Simulation summary

Crystal & Symmetry & Case & Functional & Remark & ²⁷Al isotropic hyperfine coupling constant [MHz] & ²⁷Al anisotropic hyperfine constant b (A∥ = a + 2b) [MHz] \\
\hline
alpha-Al$_{2}$O$_{3}$ & R-3c & Ta interstitial, charge 0, spin 1/2, about C1 symmetry, nucleus: Al with 5 O at 1.79 to 2.05 Å, 2.31 Å from the atom with the most spin & DFT-HSE06 & the isotropic part lacks core polarization & -35.5 & 0.62 \\
wurtzite AlN & P63mc & Zn on Al's site next to Zn on Al's site, charge 0, spin 1, about Cs symmetry, nucleus: Al with 4 N at 1.87 to 1.90 Å, 4.38 Å from the atom with the most spin, mean of 2 alike & DD-PBE0 on HSE06 geometries & sensitive to the k-mesh; the isotropic part lacks core polarization & -12.2 & 0.56 \\